Calculated properties

cubic Be2C(111) surface (space group Fm-3m), terminated by Be over C
functional: r²SCAN
direction-averaged surface stress (tensile positive): 3.2 N/m

tetragonal MnCu3(112) surface (space group I4/mmm), terminated by MnCu3 over MnCu3
functional: r²SCAN
direction-averaged surface stress (tensile positive): 1.6 N/m